First-principles data

Mn2Cs3GeCl9 [#38] (transition: Néel) was studied in r2SCAN+rVV10 fit to orders, where its Néel temperature in the mean-field approximation from a fit to the energies of magnetic configurations equals 166 K, its paramagnetic Curie temperature θ_p by total-energy mapping of magnetic orders equals -197 K, its magnon bandwidth from energy mapping equals 18 meV and its spin-wave velocity v_sw from exchange constants fitted to different magnetic orders equals 8.8 km s⁻¹.

silver iron gallium telluride (Ag2FeGaTe4) [#115] (transition: Néel) was studied in r2SCAN+rVV10 fit to orders, where its Néel temperature in the mean-field approximation from a fit to the energies of magnetic configurations equals 1204 K, its paramagnetic Curie temperature θ_p by total-energy mapping of magnetic orders equals -1332 K, its magnon bandwidth from energy mapping equals 163 meV and its spin-wave velocity v_sw from exchange constants fitted to different magnetic orders equals 61.8 km s⁻¹.